DFT results

[PBEsol ΔSCF on r2SCAN geometries] TaN(001)/m-HfO₂(001)/TaN(001) stack, Hf atom (bonded to 4 O at 1.97 to 2.20 Å and 1 C at 2.19 Å; bonded to the added C; 2.9 Å into the monoclinic HfO2(001) from the electrode's outer plane) at C on O's site (2.2 Å into the monoclinic HfO2(001) from the electrode's outer plane) in a stack (remark: atoms' shifts narrowly missed their lab check; one small model of the interface; the stack has a lower, rebuilt form; a final state screened by an electron from the metal, up to 1 eV under the poorly screened one; the oxide's binding energies are probably too high): difference of the Hf 4f binding energy from that of gaseous HfF4 (the solid's counted from the Fermi level, and the gas's from the vacuum level) = -9.22 eV